## RhZn2Ga in P63/mmc
r2SCAN meta-GGA results
E_form: -0.37 eV per atom

## tetragonal ordered AlP0.2Sb0.8 in I-4, neutral vacancy on the P sublattice, 40-atom simulation cell
vdW-DF-cx results
net spin magnetic moment per cell: 0.995 μB
largest atomic spin magnetic moment: 0.039 μB

## monoclinic ordered Sn0.375Si0.625 in Pm, neutral interstitial O, 32-atom simulation cell
r2SCAN meta-GGA results
max. displacement of host atoms: 0.435 Å

## Mn2Co3Al in Cmmm, (100) surface, 7.9 Å film
HSE06 hybrid DFT results
remark: doubtful: it includes the strain energy of another functional's geometry
surface energy γ: 1.36 J m-2

## orthorhombic MoTa7Si4 in Immm, dopants on nearby sites
r2SCAN meta-GGA results
DOS near EF (about ±0.4 eV): 0.583 states/eV per atom
pair interaction energy (negative = attractive): 0.129 eV

## tetragonal GaFeMn2 in P4/mmm
DFT (PBEsol) results
DOS near EF (about ±0.4 eV): 0.887 states/eV per atom
spin polarization ratio near the Fermi energy: 13.60 %
largest atomic spin magnetic moment: 1.915 μB

## Ir4Cr, (110) thin film, ~8 Å thick ({210} of the parent cubic lattice)
DFT (PBEsol) results
DOS near EF (about ±0.2 eV): 1.336 states/eV per atom
spin polarization ratio near the Fermi energy: 13.59 %
largest atomic spin magnetic moment: 0.998 μB

## huntite Mg3CaC4O12
PBEsol+D3(BJ) results
calculated maximum bandgap in the neighbourhood of the Fermi energy: 4.858 eV
calculated energy gap between occupied and unoccupied states: 4.858 eV